Within r²SCAN ΔSCF on r²SCAN+rVV10 geometries, an N atom (in C12H29N3Ta; bonded to C and Ta) of the adsorbed product of the step O-H* + Ta(NtBu)(NEt2)3 → O-Ta(NtBu)(NEt2)2* + HNEt2 on monoclinic HfO2(001) hydroxylated to 7.6 bridged OH groups/nm² (adsorbed at a surface density of 0.95 × 10¹⁴ per cm²) (remark: its lab check passed, but had no case like this; the product may have lower forms) is found to have a core-level N 1s binding energy (from the vacuum level of the adsorbate-free surface, calibrated to one measured line) of 401.39 eV.